In2Cu4La3 in C2/m by r²SCAN => N(EF) 0.65 per eV per atom
AgCuPdMg3Y3 in P-6 by r²SCAN => N(EF) 0.81 per eV per atom
Sn2Ni2La in I4/mmm by r²SCAN => N(EF) 0.75 per eV per atom
EuAg5 in P6/mmm by r²SCAN => N(EF) 0.48 per eV per atom
Rh2BaGe2 in I4/mmm by r²SCAN => N(EF) 0.22 per eV per atom
Zn2Au4CuSc in R-3m by r²SCAN => N(EF) 0.32 per eV per atom
Zr2Ba2O5 in Imma by r²SCAN => N(EF) 0.045 per eV per atom
PdNi2P in Cmcm by r²SCAN => N(EF) 0.41 per eV per atom
Ba8Cu8O19 in P1 by r²SCAN => N(EF) 0.16 per eV per atom
ZnPd3Y3 in Cmcm by r²SCAN => N(EF) 0.66 per eV per atom
ScHfAs2 in I41/amd by r²SCAN => N(EF) 0.38 per eV per atom
AgCu7 in I4/mmm by r²SCAN => N(EF) 0.27 per eV per atom
GaZn2Y in Amm2 by r²SCAN => N(EF) 0.31 per eV per atom
Ga2Pt5Ni in Pbam by r²SCAN => N(EF) 0.45 per eV per atom
MnPd2Au2 in C2/m by r²SCAN => N(EF) 0.33 per eV per atom
Au2CuMn in Fm-3m by r²SCAN => N(EF) 0.30 per eV per atom